First-principles data

[r2SCAN+U] SrDy2CuO5 in Pnma: dysprosium 5d occupation number per atom = 1.3, VBM-referenced center of mass of the occupied Dy 5d partial DOS = -2.82 eV, copper 3d occupation number per atom = 9.2, VBM-referenced center of mass of the occupied Cu 3d partial DOS = -3.55 eV, oxygen 2p occupation number per atom = 5.0, VBM-referenced center of mass of the occupied O 2p partial DOS = -2.07 eV
[r2SCAN+rVV10] RhBiS2 in No. 156: bismuth 6s occupation number per atom = 1.9, bismuth 6s band centre (filled states only, Fermi level at zero) = -10.85 eV, bismuth 6p occupation number per atom = 2.7, bismuth 6p band centre (filled states only, Fermi level at zero) = -3.02 eV, rhodium 4d occupation number per atom = 7.8, rhodium 4d band centre (filled states only, Fermi level at zero) = -3.09 eV
[r2SCAN] NaLaNb4O12 in I4/mmm: oxygen 2p occupation number per atom = 4.9, VBM-referenced center of mass of the occupied O 2p partial DOS = -2.53 eV
[r2SCAN] LaTaO4 in C2/c: lanthanum 5d occupation number per atom = 1.1, VBM-referenced center of mass of the occupied La 5d partial DOS = -2.64 eV, lanthanum 4f occupation number per atom = 0.2, VBM-referenced center of mass of the occupied La 4f partial DOS = -1.63 eV, tantalum 5d occupation number per atom = 2.4, VBM-referenced center of mass of the occupied Ta 5d partial DOS = -3.22 eV
[r2SCAN] B19 PtNb: niobium 4d occupation number per atom = 4.2, niobium 4d band centre (filled states only, Fermi level at zero) = -2.61 eV, platinum 5d occupation number per atom = 8.8, platinum 5d band centre (filled states only, Fermi level at zero) = -4.18 eV
[r2SCAN+U] AlFeF5 in No. 71: iron 3d occupation number per atom = 6.1, VBM-referenced center of mass of the occupied Fe 3d partial DOS = -3.09 eV, aluminum 3p occupation number per atom = 0.5, VBM-referenced center of mass of the occupied Al 3p partial DOS = -6.64 eV, fluorine 2p occupation number per atom = 5.7, VBM-referenced center of mass of the occupied F 2p partial DOS = -5.17 eV
[r2SCAN] Ga2CuPd2La in No. 65: lanthanum 5d occupation number per atom = 2.1, lanthanum 5d band centre (filled states only, Fermi level at zero) = -2.66 eV, lanthanum 4f occupation number per atom = 0.2, lanthanum 4f band centre (filled states only, Fermi level at zero) = -2.24 eV, palladium 4d occupation number per atom = 9.3, palladium 4d band centre (filled states only, Fermi level at zero) = -3.55 eV
[r2SCAN+U] RhFe2Sr3O9 in No. 123: iron 3d occupation number per atom = 5.6, iron 3d band centre (filled states only, Fermi level at zero) = -6.13 eV, rhodium 4d occupation number per atom = 6.8, rhodium 4d band centre (filled states only, Fermi level at zero) = -4.31 eV, oxygen 2p occupation number per atom = 5.1, oxygen 2p band centre (filled states only, Fermi level at zero) = -2.97 eV
[r2SCAN+rVV10] CdCs2GeCl6 in No. 225: cesium 5p occupation number per atom = 6.0, VBM-referenced center of mass of the occupied Cs 5p partial DOS = -7.24 eV, cadmium 4d occupation number per atom = 10, VBM-referenced center of mass of the occupied Cd 4d partial DOS = -7.94 eV, germanium 4s occupation number per atom = 1.9, VBM-referenced center of mass of the occupied Ge 4s partial DOS = -5.94 eV
[r2SCAN] AgCuSr3 in No. 12: copper 3d occupation number per atom = 9.9, copper 3d band centre (filled states only, Fermi level at zero) = -3.00 eV, silver 4d occupation number per atom = 9.9, silver 4d band centre (filled states only, Fermi level at zero) = -4.95 eV
[r2SCAN] Cu6PdGe2 in No. 71: palladium 4d occupation number per atom = 9.4, palladium 4d band centre (filled states only, Fermi level at zero) = -3.14 eV, copper 3d occupation number per atom = 9.7, copper 3d band centre (filled states only, Fermi level at zero) = -3.27 eV, germanium 4s occupation number per atom = 1.6, germanium 4s band centre (filled states only, Fermi level at zero) = -9.05 eV
[r2SCAN+rVV10] La4NTeSe2 in No. 63: lanthanum 5d occupation number per atom = 1.8, lanthanum 5d band centre (filled states only, Fermi level at zero) = -2.81 eV, lanthanum 4f occupation number per atom = 0.2, lanthanum 4f band centre (filled states only, Fermi level at zero) = -2.57 eV, nitrogen 2p occupation number per atom = 3.8, nitrogen 2p band centre (filled states only, Fermi level at zero) = -3.00 eV